Computed values

DFT (PBEsol) gives the Ti-Rh-Pt-Cu compound TiRhPtCu (Pmmm, No. 47) (at 6 GPa) a density of states within about 0.2 eV of the Fermi level of 0.203 states/eV per atom and a mean Fermi velocity of 4.175 10⁵ m/s.
HSE06 hybrid DFT gives B2 MnPd (Pm-3m) (+1.2% biaxial strain in the (001) plane) (remark: not the ground state) a density of states within about 0.2 eV of the Fermi level of 0.311 states/eV per atom, a spin polarisation near the Fermi level of -16.77 %, a largest spin moment on one atom of 4.467 μB and a mean in-plane stress, positive in tension of -1.397 GPa. As measured, unstrained MnPd (CuAuI type, P4/mmm) has an ordered moment of 4.4 μB (for Mn, 298 K, neutron diffraction).